1L-TiS3 supported on Pd(100) by r2SCAN+rVV10 => unrelaxed separation energy per unit area 1.553 J/m^2, equilibrium interlayer distance deq 2.115 Å, work function Φ of the contact 5.164 eV, change in vacuum level upon adsorption of the 2D material -0.133 eV
1L-SnSe2 supported on As(0001) by r2SCAN+rVV10 => unrelaxed separation energy per unit area 0.388 J/m^2, equilibrium interlayer distance deq 2.699 Å, work function Φ of the contact 4.613 eV, change in vacuum level upon adsorption of the 2D material 0.488 eV